Calculated properties

Crystal; Space group; Case; Functional; Result; measured
3R-MoSe₂; -; -; optB88-vdW; mean electron mass 0.68 m_e; MoSe2 (P63/mmc): electron mass = 0.8 m_e (monolayer)
Al₂LuLaO₆; P4/mmm, tetragonal; P = 5 GPa; optB88-vdW; calculated smallest direct gap 3.688 eV; -